compound & space group & method & result \\
\hline
triclinic Al4 Cl4 S3 Se1 & No. 1 & HSE06+D3 & mean bond length at the Se site for 3-fold coordination 2.418 Å \\
monoclinic Ge1 Li2 Pb1 S1 Se3 & No. 8 & HSE06 & mean bond length at the Se site for 3-fold coordination 2.508 Å; mean bond length at the S site for 3-fold coordination 2.380 Å \\
triclinic Au2 In2 Se1 Te3 & No. 1 & r²SCAN & mean bond length at the Se site for 3-fold coordination 2.747 Å \\
monoclinic Hf2 S1 Se5 Sn1 & No. 8 & rVV10 & mean bond length at the Se site for 3-fold coordination 2.742 Å \\
Ga2SeS & P1 & r2SCAN+D3(BJ) & mean bond length at the Se site for 3-fold coordination 2.449 Å \\
Li2AcAlTe2SeS & Cm & r²SCAN & mean bond length at the Se site for 3-fold coordination 2.669 Å; mean bond length at the Te site for 3-fold coordination 2.701 Å \\
monoclinic K3 Rh3 Se1 Te5 & No. 8 & HSE06 & mean bond length at the Se site for 3-fold coordination 2.596 Å; mean bond length at the Te site for 3-fold coordination 2.672 Å \\